Calculated properties

A S_O center in palmierite-type barium orthophosphate (6c (0, 0, 0.33)) was studied in r2SCAN with HSE06 band edges, where its (+2/0) CTL above the VBM equals 1.40 eV, its (+2/0) CTL below the CBM equals 5.60 eV, its (0/-2) CTL above the VBM equals 6.13 eV and its (0/-2) CTL below the CBM equals 0.87 eV. A (10-11)-oriented surface of Sn6Mn6Hf (P6/mmm) (top layer 2 Sn, then 3 Mn) was studied in r2SCAN meta-GGA, where its workfunction equals 4.40 eV. A (010)-oriented surface of Al2Sr5As6 (Pbam) (top layer a half layer of Sr, then Sr and As) was studied in r2SCAN+rVV10, where its average surface stress (fxx + fyy)/2 (positive in tension) equals -0.2 N/m. Within r2SCAN meta-GGA, the (101) surface of Mn3FeCo4 (P4/mmm) (ending in half a plane of Fe over Co) is found to have an outward displacement of the outermost Fe atoms relative to the slab centre of -0.06 Å.